First-principles data

[optB88-vdW] (10-11)-oriented corundum-type indium(III) oxide surface, 9.2 Å thick film (remark: doubtful: it includes the strain energy of another functional's geometry): surface energy = 1.64 J/m2